Relaxed structures from a DFT study of the reaction Si3H8* → SiH3SiHSiH3* + H* on Ni-terminated δ-Ni2Si(100) (axes b < a < c) precovered with 5.7 CO per nm²

They can include metastable forms and reference structures, such as a clean host or a free molecule. Learned potentials proposed many of the starting structures, and made any amorphous part.

A slab (C6Ni48O6Si24), relaxed in rev-vdW-DF2 with the first 32 atoms held:
84
Lattice="10.2355 0 0 -0.551 10.2207 0 0 0 25" pbc="T T F"
Ni 0.311 1.679 6
Ni 7.85 4.234 6
Ni 5.154 6.789 6
Ni 2.457 9.344 6
Ni 4.737 0.949 6.646
Ni 2.041 3.504 6.646
Ni 9.58 6.059 6.646
Ni 6.883 8.614 6.646
Si 9.008 0.055 6.872
Si 6.311 2.61 6.872
Si 3.615 5.165 6.872
Si 0.918 7.72 6.872
Si 2.542 1.332 7.232
Si -0.155 3.887 7.232
Si 7.384 6.443 7.232
Si 4.687 8.998 7.232
Ni 8.507 2.226 7.459
Ni 5.81 4.782 7.459
Ni 3.114 7.337 7.459
Ni 0.417 9.892 7.459
Ni 6.777 0.401 8.104
Ni 4.081 2.956 8.104
Ni 1.384 5.511 8.104
Ni 8.923 8.067 8.104
Ni 0.762 2.154 8.508
Ni 8.3 4.709 8.508
Ni 5.604 7.264 8.508
Ni 2.907 9.819 8.508
Ni 9.268 0.329 9.154
Ni 6.571 2.884 9.154
Ni 3.874 5.439 9.154
Ni 1.178 7.994 9.154
Si 4.997 1.223 9.307
Si 2.305 3.781 9.299
Si 9.845 6.339 9.293
Si 7.145 8.893 9.299
Si 3.346 7.592 9.735
Si 0.659 10.138 9.735
Si 8.738 2.463 9.796
Si 6.034 5.025 9.796
Ni 2.772 1.573 9.896
Ni 0.096 4.152 9.893
Ni 7.635 6.707 9.893
Ni 4.916 9.24 9.896
Ni 7.161 0.826 10.564
Ni 4.485 3.363 10.564
Ni 1.878 6.019 10.672
Ni 9.403 8.588 10.672
Ni 0.333 1.612 11.075
Ni 7.885 4.27 11.055
Ni 5.086 6.807 11.074
Ni 2.394 9.277 11.079
Ni 4.677 0.885 11.515
Ni 1.999 3.467 11.502
Ni 9.562 6.04 11.496
Ni 6.848 8.57 11.502
Si 2.508 1.294 12.187
Ni 8.456 2.187 12.232
Si 6.213 2.506 12.18
Si -0.194 3.831 12.179
Ni 5.774 4.729 12.232
Si 3.536 5.084 12.164
Si 7.33 6.4 12.179
Si 0.844 7.642 12.16
Si 4.651 8.962 12.187
Si 8.38 10.192 12.164
Ni 3.093 7.32 12.632
Ni 0.402 9.871 12.632
Ni 6.73 0.335 12.951
Ni 4.017 2.906 12.951
Ni 1.289 5.416 12.995
Ni 8.833 7.966 12.995
C 3.292 7.559 14.376
C 0.635 10.078 14.376
C 6.667 0.262 14.718
C 3.951 2.836 14.718
C 1.076 5.213 14.742
C 8.645 7.74 14.742
O 3.409 7.714 15.51
O 0.789 10.198 15.51
O 6.63 0.213 15.866
O 3.908 2.792 15.866
O 0.933 5.072 15.874
O 8.517 7.585 15.874
